Calculated properties

Compound & Space group & System & Theory & Remark & Magnetic moment [μB/atom] & expt. \\
\hline
bismuth ruthenium vanadium oxide Bi$_{2}$RuVO$_{6}$ & P4/mmm & 4 GPa & r²SCAN & doubtful & 0.07 & - \\
titanium iron telluride TiFeTe$_{4}$ & P2/m & -1% (100) biaxial strain & rVV10 & - & 0.00 & - \\
sodium lithium manganese oxide NaLiMn$_{3}$O$_{7}$ & Fmmm & - & PBE+U & - & 0.75 & - \\
TiCoGe & P-62m & +1.5% biaxial strain in the (0001) plane, other dimensions held & PBE & - & 0.11 & - \\
tungsten molybdenum vanadium selenide WMo$_{2}$VSe$_{8}$ & P$\bar{6}$m2 & +1.5% (0001) biaxial strain & PBE+D3(BJ) & - & 0.07 & - \\
Au-Co-In-Sn compound Au$_{4}$CoIn$_{2}$Sn & Pmm2 & keeping the Au$_{4}$AgIn$_{2}$Sn lattice & PBE & - & 0.25 & - \\
lithium lanthanum chromium oxide LiLa$_{4}$CrO$_{8}$ & Cmmm & - & r²SCAN & - & 0.00 & - \\
CsMnOF$_{3}$ & Pbam & - & r²SCAN & - & 0.50 & - \\
hcp Ni & - & AFM, alternating (11$\bar{2}$0) planes & PBEsol & - & 0.00 & Ni (fcc, Fm-3m): saturation moment per atom 0.61 μB \\
copper manganese antimonide CuMnSb & I$\bar{4}$m2 & +2% strain applied along the [110] axis & PBEsol & - & 0.00 & - \\
Co$_{3}$GeSi$_{2}$ & Cmmm & +1% (010) biaxial strain & PBEsol & - & 0.28 & - \\
niobium cobalt silicide Nb$_{4}$CoSi & P4/mcc & - & PBE & - & 0.00 & - \\